First-principles data

## MoIn2O5 (space group I-4)
r2SCAN+U results
calculated Eg: 0.93 eV

## ScMnCdHoO6 (space group P4/nmm)
r2SCAN+U results
theoretical density: 6.92 g/cc

## spinel In5CuS8
r2SCAN+rVV10 results
elastic shear modulus: 29 GPa
Young's modulus: 77 GPa

## ordered Sc0.75Al0.25N (space group Pmn21)
r2SCAN meta-GGA results
V/N: 11.5 Å^3/atom

## IrCo6 (space group P-3m1)
r2SCAN meta-GGA results
formation energy from the elements: 0.02 eV atom⁻¹

## Ca3ScAlSb4 (space group C2)
r2SCAN meta-GGA results
theoretical density: 4.02 g/cc
formation energy with respect to competing phases: 81 meV per atom
cohesive energy of the solid: 3.64 eV atom⁻¹

## CuAt (space group F-43m)
the RPA on formation and cohesion (on r2SCAN's orbitals) results
formation energy E_f at the RPA level: -0.15 eV atom⁻¹
atomisation energy per atom within the random phase approximation (RPA): 2.41 eV atom⁻¹

## Tl2Ti (space group C2/m), no spin
optB86b-vdW results
V/N: 22.8 Å^3/atom

## (010)-oriented Co2MnO6H surface (space group Pmn21)
r2SCAN meta-GGA results
electron work function: 6.40 eV

## GeSe3 (space group Cc)
r2SCAN+rVV10 results
formation energy from the elements: -0.18 eV atom⁻¹

## (11-20)-oriented Pd15P2 surface (space group R-3)
r2SCAN meta-GGA results
specific surface energy: 1.51 J/m^2

## CdCu2SiTeSe3 (space group Cm)
HSE06 hybrid DFT results
calculated Eg: 1.38 eV

## ZrTiVO6 (space group P2/c)
r2SCAN+U results
theoretical density: 5.09 g/cc
formation energy with respect to competing phases: 7 meV per atom

## Y2Sr3Si3 (space group Fmm2)
r2SCAN meta-GGA results
maximum local magnetic moment: 0.05 Bohr magnetons
μ_0M_s: 0.00 T
abs((N_↑ − N_↓)/(N_↑ + N_↓)) at EF: 0.00 %

## InSbTe (space group P-3m1)
r2SCAN+rVV10 results
theoretical density: 5.70 g/cc
formation energy with respect to competing phases: 35 meV per atom
cohesive energy of the solid: 2.91 eV atom⁻¹
N(EF): 0.02 per eV per atom

## Fe19Ga9O40 (space group C2)
r2SCAN+U results
formation energy from the elements: -1.81 eV atom⁻¹

## GeV2O7 (space group P21/c)
r2SCAN+rVV10 results
magnetic moment: 0.00 μB/atom

## tungsten(VI) oxide (space group Pmc21), no spin
r2SCAN meta-GGA results
theoretical density: 6.90 g/cc
cohesive energy of the solid: 6.43 eV atom⁻¹
measured: WO3 (P21/c): density 7.16 g/cm³ (specific gravity), cohesive energy 2439.8 kJ/mol, or 6.3217 eV per atom (standard enthalpy of atomisation at 298 K)

## Ca2Gd2O5 (space group C2/m)
r2SCAN meta-GGA results
theoretical density: 5.59 g/cc
formation energy with respect to competing phases: 69 meV per atom
cohesive energy of the solid: 6.36 eV atom⁻¹

## InNiCu2 (space group Pnma)
r2SCAN meta-GGA results
formation energy from the elements: -0.06 eV atom⁻¹

## ZrFeAl4 (space group Cmcm)
r2SCAN meta-GGA results
magnetic moment: 0.00 μB/atom

## VSbP (space group Pmma)
r2SCAN+rVV10 results
theoretical density: 5.82 g/cc
formation energy with respect to competing phases: 182 meV per atom
cohesive energy of the solid: 4.20 eV atom⁻¹
N(EF): 0.46 per eV per atom

## ZnCo2Fe (space group Fm-3m)
DFT (PBEsol) results
maximum local magnetic moment: 2.59 Bohr magnetons
μ_0M_s: 1.25 T
abs((N_↑ − N_↓)/(N_↑ + N_↓)) at EF: 55 %
energy of the lowest non-ferromagnetic order relative to the ferromagnetic state: 114 meV per magnetic atom

## zircon-type ScPO4 (space group I41/amd), (310) surface
r2SCAN meta-GGA results
specific surface energy: 0.92 J/m^2

## monoclinic NbTe2 (space group C2/m)
r2SCAN+rVV10 results
theoretical density: 7.08 g/cc
cohesive energy of the solid: 4.46 eV atom⁻¹
N(EF): 0.391 per eV per atom
measured: density 7.6 g/cm³

## kesterite Cu2ZnSiS4 (space group I-4)
HSE06 hybrid DFT results
calculated smallest direct band-gap energy Eg,dir: 2.99 eV
measured: Cu2ZnSiS4 (wurtz-stannite, Pmn21): smallest direct gap 3.32 eV (300 K)

## CrAuF3 (space group P4mm)
r2SCAN+U results
maximum local magnetic moment: 2.53 Bohr magnetons
μ_0M_s: 0.00 T
abs((N_↑ − N_↓)/(N_↑ + N_↓)) at EF: 0.00 %
energy of the lowest non-ferromagnetic order relative to the ferromagnetic state: -55 meV per magnetic atom

## FeB-type titanium monosilicide (space group Pnma)
PBEsol+DMFT at 600 K with a fixed double counting, paramagnetic results
DMFT gap in the paramagnetic phase: 0.0 eV
ratio of the DMFT effective mass to the band mass: 1.15
DMFT-calculated electronic heat capacity coefficient per f.u.: 1.4 mJ/(mol K²)
equal-time local moment from DMFT: 1.64 Bohr magnetons
local magnetic moment at long times in dynamical mean-field theory: 0.06 Bohr magnetons
measured: band gap 0 eV (metallic, no gap)

## Ba3HfSe5 (space group P4/mbm)
r2SCAN meta-GGA results
theoretical density: 5.56 g/cc
formation energy with respect to competing phases: 67 meV per atom
cohesive energy of the solid: 4.87 eV atom⁻¹

## La2CoTiS5 (space group Pnma)
r2SCAN+rVV10 results
theoretical density: 5.00 g/cc
formation energy with respect to competing phases: 80 meV per atom
cohesive energy of the solid: 5.61 eV atom⁻¹

## WFeSi (space group F-43m)
r2SCAN meta-GGA results
magnetic moment: 0.00 μB/atom

## AlNa4NH4 (space group Imm2)
r2SCAN+rVV10 results
formation energy from the elements: -0.38 eV atom⁻¹